Calculations on the etch step (*CH2)(*O)2SiF + H(g) → (*CH2)(*O)SiHF + *O• (H• breaking the Si-O back bond, from the Si side; CH2 in place of one of the site's O neighbours) on α-cristobalite SiO₂(101) surface with 4.9 single silanols/nm² (simulation cell of 1.63 nm²) with rev-vdW-DF2//r²SCAN+rVV10 (remark: not checked against measurements) yield a pre-reaction adsorption energy (negative = favorable) of -0.08 eV, a product energy minus the sum of the isolated reactant energies of 1.83 eV and a ΔE_rxn (separated reactants → product, best site found) of 1.77 eV.

With r²SCAN+rVV10, we obtain for the etch step (*N)SiF3 + HF(g) → *NH + SiF4(g) (HF breaking the last Si-N back bond; once the site has reacted with 2 HF) on β-Si3N4(0001) with 6.0 F and 6.0 NH per nm² (1.50 nm² cell) (remark: not checked against measurements) a pre-reaction adsorption energy (negative = favorable) of -0.37 eV, an energy of the separated products relative to the separated reactants of -0.77 eV, a ΔE (separated reactants → adsorbed products) of -1.05 eV and a desorption energy E_des of the volatile product of 0.28 eV.

Calculations on the etch step (*Ge)SiH3 + HF(g) → *GeH + SiH3F(g) (HF breaking the last Si-Ge back bond) on Ge(111), with one H on each top Ge atom (1.25 nm² cell) with RPBE//r²SCAN+rVV10 (remark: not checked against measurements) yield a pre-reaction adsorption energy (negative = favorable) of 0.02 eV, an energy of the separated products relative to the separated reactants of -0.92 eV, a ΔE (separated reactants → adsorbed products) of -0.77 eV and a desorption energy E_des of the volatile product of -0.15 eV.

Calculations on the reaction N-H* + Ti(NMe2)4 → N-Ti(NMe2)3* + HNMe2 (first ligand exchange) on Si(100)-(2×1):NH₂,H (1 NH₂ + 1 H per dimer, all NH₂ on one side of the row) (in-plane supercell area of 1.18 nm²) with HSE06-D3(BJ)//r²SCAN+rVV10 (remark: not checked against measurements) yield an adsorption energy prior to reaction (negative values indicate binding) of -0.75 eV, an energy of the separated products relative to the separated reactants of -0.67 eV, an energy of the adsorbed products relative to the separated reactants, prior to desorption of -0.66 eV and a volatile by-product desorption energy of -0.01 eV.